reaction N2H4* → 2 NH2* on Ir(111) precovered with 1.9 hfac per nm², 1.61 nm² cell, hfac: hexafluoroacetylacetonate by r2SCAN+rVV10//rev-vdW-DF2 (remark: the same calculation in rev-vdW-DF2 missed its lab check on clean surfaces' barriers; the barrier may be too low, as DFT didn't follow the whole path) → activation barrier from the adsorbed reactant 0.70 eV
the reaction CH3CH2I* → C2H5* + I* on Ru(0001) precovered with 1.9 (MeCp) per nm², 1.59 nm² cell by rev-vdW-DF2 (remark: this method missed its lab check on clean surfaces' barriers; further bonds break past the saddle) → activation barrier from the adsorbed reactant 0.11 eV, reverse activation barrier from the separately adsorbed products 1.75 eV